Computed values

compound & symmetry & functional & number of 2p electrons per carbon atom in filled states & centre of gravity of the occupied C 2p states with respect to the top of the valence band [eV] & number of 3p electrons per phosphorus atom in filled states & centre of gravity of the occupied P 3p states with respect to the top of the valence band [eV] & number of 2p electrons per oxygen atom in filled states & centre of gravity of the occupied O 2p states with respect to the top of the valence band [eV] \\
\hline
C8H20F6N4O6PRh2 & P-1 & r2SCAN+rVV10 & 2.5 & -5.71 & 0.8 & -9.15 & 4.8 & -4.97 \\